Calculated properties

Calculations on MgScZnGa in Pmmm with r²SCAN+SOC yield a formation enthalpy of -0.40 eV/atom.
Calculations on stannite-type copper cadmium tin selenide with PBEsol+D3(BJ) (remark: doubtful: it includes the strain energy of another functional's geometry) yield a formation enthalpy of -0.19 eV/atom.
With PET-MAD-S 1.6 (machine-learned potential), we obtain for InGa3Sb4 in P-4m2, No. 115 a formation enthalpy of -0.22 eV/atom.
Calculations on Zn2ScPd2 in C2/m with DFT (LDA) yield a density of states N(E) averaged over approximately E_F ± 0.2 eV of 0.412 states/eV per atom.